DFT results

1. bond-breaking step (CH3)3CNH2* → (CH3)3CNH* + H* on iodine-precovered molybdenum (110), 5.3 I nm⁻², in-plane cell area 1.12 nm²: harmonic transition-state theory on rev-vdW-DF2 (remark: this method missed its lab check on clean surfaces' barriers; the layer rearranges into a higher form than its reference, and a lower one may exist; may be too fast, as any rise to the separated fragments isn't counted) log10 of the forward rate constant in s⁻¹ (200 °C) 4.7, log10 of the forward rate constant in s⁻¹ (300 °C) 6.1, log10 of the forward rate constant in s⁻¹ (400 °C) 7.2
2. H-decorated O vacancy near the interface of amorphous HfO2 on amorphous Al2O3, within non-crystalline Al2O3, 0.9 Å from interface no. 1: DFT (r2SCAN) (remark: one site in one model; the passivant doesn't stay bonded at the defect; a nearby site is lower; a lower state of another sort isn't counted; includes a wider rearrangement of the stack; its depth differs with its charge; the same calculation in HSE06 missed its lab check) transition level above valence band of amorphous HfO2 (+3/+1) 1.62 eV
3. amorphous indium-gallium oxide (1:2 In:Ga), Ga atom (bonded to 4 O; to 5 O without the defect; 2.28 Å from the defect) at an O vacancy holding two H (charge +2; as one H on metal and a hydroxyl; the missing O was bonded to 3 Ga; nearest metals Ga at 1.8 Å, Ga at 2.3 Å, Ga at 2.7 Å, Ga at 3.0 Å and Ga at 3.0 Å): LAK on r²SCAN geometries (remark: such values missed their lab check; a learned potential made the glass) quadrupole coupling C_Q of ⁷¹Ga 24.7 MHz
4. a single Bi adatom at a B step (with a triangular microfacet) of Au(111): transition-state theory on r²SCAN+rVV10 (remark: this method missed its lab check on barriers; the prefactor is assumed, and may be tenfold off; only a scale, as the barrier is under 3 kT) rate per path of descending the step by exchange (400 °C) 9.7e+10 s⁻¹
5. monoclinic ZrO2 (space group P21/c), Al on Zr's site next to N on O's site, in its lowest form at each charge: DFT (r2SCAN) (remark: not checked against measurements) relaxation volume (charge +3, Fermi level at the valence band top) -0.2 Å³, relaxation volume (charge +3, Fermi level at the conduction band bottom) 0.1 Å³
6. amorphous phase of In-Ga-Zn-O with 3:1:1 cation stoichiometry, O atom (bonded to 3 In; 3.58 Å from the defect) at an O vacancy holding one H (charge -1; as H on metal; the missing O was bonded to 2 In and 2 Zn; nearest metals Zn at 1.7 Å, In at 2.2 Å, Zn at 2.3 Å, In at 2.6 Å and Zn at 3.7 Å): HSE06 on r²SCAN geometries (remark: such values missed their lab check; a learned potential made the glass; it may ionize in a larger cell; metals trap two of the electrons, and in HSE06 such forms are almost never as stable as charge +1) quadrupole coupling C_Q of ¹⁷O 5.37 MHz
7. amorphous In-Zn oxide (In:Zn = 1:3), O atom (bonded to 1 In and 3 Zn; 3.88 Å from the defect) at interstitial H (charge -1; as H on metal; nearest metals Zn at 1.6 Å, Zn at 1.7 Å, Zn at 2.8 Å, Zn at 3.1 Å and Zn at 3.2 Å): DFT (r2SCAN) (remark: such values missed their lab check; a learned potential made the glass; usually not the lowest form at this charge; includes a lasting rearrangement of the glass) quadrupole coupling C_Q of ¹⁷O 2.31 MHz, field-gradient asymmetry η 0.05
8. amorphous phase of In-Ga-Zn-O with 1:3:2 cation stoichiometry, O atom (bonded to 2 Ga and 1 Zn; 3.59 Å from the defect) at an O vacancy (charge 0; the missing O was bonded to 1 Ga and 3 Zn; nearest metals Zn at 1.2 Å, Ga at 1.4 Å, Zn at 3.0 Å, Zn at 3.2 Å and Ga at 3.2 Å): LAK on r²SCAN geometries (remark: such values missed their lab check; a learned potential made the glass; includes a lasting rearrangement of the glass) quadrupole coupling C_Q of ¹⁷O 4.86 MHz